DFT results

rVV10 predicts that SnGeTi2O6 [Pm] (remark: doubtful) has an electron effective mass of 2.78 m_0.
DFT (r2SCAN) predicts that In4 O8 Si1 [C2/m, #12] has an electron effective mass of 0.25 m_0.
SCAN+rVV10 predicts that Ge1 Na1 O4 Sc1 [I$\bar{4}$, #82] has an electron effective mass of 0.55 m_0.
HISS gives GdSc5TeO12 [P1] an electron effective mass of 1.29 m_0.